First-principles data

β-Si3N4(0001) with F and NH coverages of 6.0 and 6.0 nm⁻², etch step (*N)2SiF2 + FNO(g) → (*N)SiF3 + *N(NO) (FNO breaking the Si-N back bond; once the site has reacted with 1 HF; the site also has a dative bond to *NH2), simulation cell of 1.50 nm² by HSE06-D3(BJ)//r2SCAN+rVV10 (remark: r2SCAN+rVV10 missed its lab check on barriers; a lower path may exist) → activation barrier (from the adsorbed state) 0.63 eV, transition-state energy (relative to the separated reactants) 0.39 eV, reverse barrier 0.13 eV, overall barrier (largest rise from any state to a later one) 0.63 eV
Cl-terminated Si0.5Ge0.5(100)-(2×1) surface with one Cl per dimer atom, etch step Cl(g) → Cl (on the site's own Si), with the surface's Ge-Si parted (the first reaction of Cl• near the Si-Si back bond of (*Ge)(*Si)SiCl2; once the site has reacted with 1 Cl2), surface area of 1.22 nm² per cell by RPBE//r2SCAN+rVV10 (remark: r2SCAN+rVV10 missed its lab check on barriers; another bond may react more easily; includes the strain of a crowded layer; its electronic state is in doubt; one random arrangement of the alloy; semilocal DFT tends to lower or remove radicals' barriers; the etchant has already bound at the start; the saddle may be that of another motion) → activation barrier (from the start of the path) 0.16 eV
Ge(100)-(2×1) with one SH and one H on each dimer, all SH on the same side of the dimer row, etch step (*Ge)2(*GeH)Ge(SH) + HF(g) → (*Ge)(*GeH)GeF(SH) + *GeH (HF breaking the Ge-Ge back bond), site Ge starting with bonds to S at 2.26 Å and to Ge at 2.45, 2.46, 2.50 Å, 1.28 nm² cell by r2SCAN+rVV10 (remark: this method missed its lab check on barriers; a lower path may exist) → activation barrier (from the adsorbed state) 1.97 eV, transition-state energy (relative to the separated reactants) 1.45 eV, reverse barrier 1.07 eV
RuAl(110) bearing 1.0 F per nm² on the terrace, etch step *RuF3 + *F → RuF4(g) (the Ru is an adatom, and takes F from the terrace), surface area of 1.00 nm² per cell by RPBE//r2SCAN+rVV10 (remark: not checked against measurements; a higher saddle may lie on the way; its electronic state is in doubt; r2SCAN+rVV10's magnetism here may be an artefact) → activation barrier 1.04 eV, reverse barrier (from the adsorbed products) 0.13 eV
4H-SiC(0001) surface with each topmost Si atom terminated by one H atom, etch step (*C)3Si• + CH3Cl(g) → (*C)3SiCl + CH3(g) (the dangling bond taking Cl from CH3Cl), simulation cell of 0.98 nm² by HSE06-D3(BJ)//r2SCAN+rVV10 (remark: this method missed its lab check on barriers; on the hexagonally stacked one of this polytype's two terraces; semilocal DFT tends to lower or remove radicals' barriers) → activation barrier (from the adsorbed state) 0.14 eV, transition-state energy (relative to the separated reactants) -0.10 eV, reverse barrier (from the adsorbed products) 1.18 eV, overall barrier (largest rise from any state to a later one, desorption included) 0.14 eV
non-crystalline Al2SiO5, reaction Si-O + H2 → Si-H + H-O of one molecule with one Si-O bond, reaction at the bond whose TS lies lowest of those examined by PBE0-D3(BJ) on r2SCAN+rVV10 geometries (remark: barely checked against measurements; a learned potential made the glass; probably about 0.2 eV too low, to judge by coupled cluster on molecules; the search is unsure in glasses with a metal; the attacked bond doesn't fully break) → activation barrier (from the molecule's lowest state beside the bond) 1.37 eV
α-cristobalite SiO2(101) surface with 4.9 single silanol groups/nm², reaction O-SiH2Me* + H2O → O-SiHMe(OH)* + H2 (co-reactant's ligand exchange; following O-H* + SiH3Me → O-SiH2Me* + H2; the grafted Si is bonded to one O of the surface), in-plane supercell area of 1.63 nm² by RPBE//r2SCAN+rVV10 (remark: r2SCAN+rVV10 missed its lab check on barriers) → activation barrier (from the adsorbed state) 1.44 eV, transition-state energy (relative to the separated reactants) 1.17 eV, reverse barrier (from the adsorbed products) 2.22 eV
(01-12) InF3, ligand transfer F* + B(CH3)3 → CH3* + BF(CH3)2, which hands CH3 to a top In atom (originally bonded to 6 F), surface area of 1.17 nm² per cell by r2SCAN+rVV10 (remark: this method missed its lab check on barriers) → activation barrier (from the adsorbed state) 0.12 eV, transition-state energy (relative to the separated reactants) -0.31 eV, reverse barrier (from the adsorbed products) 0.42 eV